Simulation summary

- clean NiAl(110), surface Al atom (bonded to 6 Ni and 4 Al, and to B of the adsorbate; 0.1 Å above the adsorbate-free surface's top heavy atom) beside intact adsorbed BH3, coverage 1.08 per nm²: PBEsol ΔSCF on r2SCAN+rVV10 geometries (remark: its lab check passed, but had no case like this; its calibration, in a metal, may not carry over) Fermi-referenced Al 2p3/2 XPS binding energy calibrated to a single measured peak 72.65 eV
- SiO₂(101) (α-cristobalite, single SiOH: 4.9 nm⁻²), Al atom (in C2H8AlHfO3; bonded to 2 O and 2 C) of the adsorbed product of the step Hf-O-H* + AlMe3 → Hf-O-AlMe2* + CH4 (earlier: HfCl4 binds at O-H and loses Cl as HCl, then H2O replaces the grafted group's Cl with OH, releasing HCl (three times)), coverage 0.61 per nm²: r2SCAN ΔSCF on r2SCAN+rVV10 geometries (remark: its lab check passed, but had no case like this; its calibration, in a metal, may not carry over; the product may have lower forms) EB(Al 2p3/2) (adsorbate-free surface E_vac = 0, calibrated to one experimental line) 78.83 eV